We ran transition-state theory on ωB97M-V//r²SCAN+rVV10 on the reaction [C5H7O2]* + Hf(OtBu)4 → OtBu* + [C5H7O2]Hf(OtBu)3 (Hf(OtBu)4 = tetrakis(tert-butoxo)hafnium) at a full inhibitor layer of acetylacetone (enol) (bound by Hacac + NH2* → C5H7O2* + NH3; 3.4 per nm²), less one molecule per cell, on amorphous Si3N4 with 4.3 NH2 and 4.3 NH per nm² (1.16 nm² cell, gas at 10 Pa) (remark: not checked against measurements; crowded by its periodic images; from a constrained structure, not a true saddle; its edge-sharing tetrahedra may be unusually reactive; one patch of a glass that a learned potential made; the final products' energy is unknown; the slab has a lower form; with estimated vibrations) and found that its log10 of the net rate per site in s⁻¹, ignoring competing reactions (150 °C) is -46.6, its log10 of the net rate per site in s⁻¹, ignoring competing reactions (250 °C) is -39.1 and its log10 of the net rate per site in s⁻¹, ignoring competing reactions (350 °C) is -33.9.

When the reaction [C2H3O2]* + HfCpCl3 → Cl* + [C2H3O2]Hf(C5H5)Cl2 (HfCpCl3 = trichloro(cyclopentadienyl)hafnium) at a full inhibitor layer of acetic acid (bound by AcOH + OH* → C2H3O2* + H2O; 3.4 per nm²) on amorphous SiO2 with 4.1 OH per nm² (1.45 nm² cell, gas at 10 Pa) is calculated with transition-state theory on optB88-vdW//r²SCAN+rVV10 (remark: not checked against measurements; an unconfirmed saddle; one patch of a glass that a learned potential made; the slab has a lower form; with estimated vibrations), the log10 of the net rate per site in s⁻¹, ignoring competing reactions (150 °C) is -3.3, the log10 of the net rate per site in s⁻¹, ignoring competing reactions (250 °C) is -3.2 and the log10 of the net rate per site in s⁻¹, ignoring competing reactions (350 °C) is -3.1.

When the reaction [C2H5O]* + Ru(PhEt)(Et-chd) → [C2H5O]Ru(PhEt)* + Et-chd (Ru(PhEt)(Et-chd) = (1-ethyl-1,4-cyclohexadiene)(ethylbenzene)ruthenium) at a full inhibitor layer of ethanol (bound by EtOH → C2H5O* + ½ H2; 5.7 per nm²) on pristine Ru(0001) (1.57 nm² surface unit cell, gas-phase pressure of 10 Pa) is calculated with transition-state theory on rev-vdW-DF2//r²SCAN+rVV10 (remark: not checked against measurements; from a constrained structure, not a true saddle; the products lie above the transition state; with estimated vibrations), the log10 of the net rate per site in s⁻¹, ignoring competing reactions (150 °C) is -33.3, the log10 of the net rate per site in s⁻¹, ignoring competing reactions (250 °C) is -26.9 and the log10 of the net rate per site in s⁻¹, ignoring competing reactions (350 °C) is -22.5.

When the reaction Hf(NEtMe)4 → Hf(NEtMe)3* + NEtMe* (Hf(NEtMe)4 = tetrakis(ethylmethylamido)hafnium) at a full inhibitor layer of acetylacetone (enol) (bound by Hacac → C5H7O2* + ½ H2; 2.7 per nm²) on bare Cu(111) (1.48 nm² cell, gas at 10 Pa) is calculated with transition-state theory on optB88-vdW//r²SCAN+rVV10 (remark: not checked against measurements; a product has no bond to the surface, and might desorb; from a constrained structure, not a true saddle; includes a rearrangement of the surface; the inhibitors move aside, over an unknown barrier; the top may be a constrained point on the way into the layer; with estimated vibrations), the log10 of the net rate per site in s⁻¹, ignoring competing reactions (150 °C) is 1.0, the log10 of the net rate per site in s⁻¹, ignoring competing reactions (250 °C) is 0.3 and the log10 of the net rate per site in s⁻¹, ignoring competing reactions (350 °C) is -1.0.

When the reaction [CHO2]* + Hf(NMe2)4 → NMe2* + [CHO2]Hf(NMe2)3* (Hf(NMe2)4 = tetrakis(dimethylamido)hafnium) at a full inhibitor layer of HCOOH (bound by HCOOH → CHO2* + ½ H2; 7.4 per nm²) on bare W(110) (1.48 nm² cell, gas at 10 Pa) is calculated with transition-state theory on optB88-vdW//r²SCAN+rVV10 (remark: not checked against measurements; from a constrained structure, not a true saddle; the final products' energy is unknown; with estimated vibrations), the log10 of the net rate per site in s⁻¹, ignoring competing reactions (150 °C) is -53.2, the log10 of the net rate per site in s⁻¹, ignoring competing reactions (250 °C) is -44.3 and the log10 of the net rate per site in s⁻¹, ignoring competing reactions (350 °C) is -38.3.

When the reaction Ru(tmm)(CO)3 → Ru(tmm)(CO)2* + CO (Ru(tmm)(CO)3 = tricarbonyl(trimethylenemethane)ruthenium) at a full inhibitor layer of butylphosphonic acid (bound by BuPO3H2 + OH* → PC4H10O3* + H2O; 3.3 per nm²) on a-HfO$_2$ (6.7 OH/nm²) (1.19 nm² surface unit cell, gas-phase pressure of 10 Pa) is calculated with transition-state theory on HSE06-D3(BJ)//r²SCAN+rVV10 (remark: not checked against measurements; a higher saddle may lie on the way; an unconfirmed saddle; an upper limit; assumes that the by-product leaves freely; one patch of a glass that a learned potential made; the final products' energy is unknown; with estimated vibrations), the log10 of the net rate per site in s⁻¹, ignoring competing reactions (150 °C) is -34.4, the log10 of the net rate per site in s⁻¹, ignoring competing reactions (250 °C) is -27.9 and the log10 of the net rate per site in s⁻¹, ignoring competing reactions (350 °C) is -23.5.

When the reaction [C6H5S]* + Mo(CO)6 → [C6H5S]Mo(CO)5* + CO at a full inhibitor layer of benzenethiol (bound by PhSH + OH* → C6H5S* + H2O; 2.7 per nm²), less one molecule per cell, on amorphous Al2O3 with 7.2 OH per nm² (1.11 nm² cell, gas at 10 Pa) is calculated with transition-state theory on r²SCAN+rVV10 (remark: not checked against measurements; one patch of a glass that a learned potential made; the slab has a lower form; with estimated vibrations), the log10 of the net rate per site in s⁻¹, ignoring competing reactions (150 °C) is -5.0, the log10 of the net rate per site in s⁻¹, ignoring competing reactions (250 °C) is -4.1 and the log10 of the net rate per site in s⁻¹, ignoring competing reactions (350 °C) is -3.6.

When the reaction WCl5 → WCl4* + Cl* at a full inhibitor layer of aniline (bound by aniline → C6H6N* + ½ H2; 4.5 per nm²) on clean TiN (100) facet (1.78 nm² surface unit cell, gas-phase pressure of 10 Pa) is calculated with transition-state theory on r²SCAN+rVV10 (remark: not checked against measurements; from a constrained structure, not a true saddle; its electronic state is in doubt; the adsorbed precursor is ionized, so this holds only at about one per cell; the product can fall back, so it assumes a further step that takes 1 s; the top may be a constrained point on the way into the layer; with estimated vibrations), the log10 of the net rate per site in s⁻¹, ignoring competing reactions (250 °C) is -10.7, the log10 of the net rate per site in s⁻¹, ignoring competing reactions (400 °C) is -11.7 and the log10 of the net rate per site in s⁻¹, ignoring competing reactions (550 °C) is -12.3.